According to DFT-r2SCAN, Sc at the Mg position (Sc_Mg) in rock-salt MgO (charge state +1) (remark: such values missed their lab check, which had only other elements; the frozen core may make Mg's shifts 10 to 20% too large) has an initial-state Mg 2p core-level shift (CLS) in binding energy vs. pristine bulk, mean over 10 atoms 3.0 Å from the defect centre of 0.47 eV.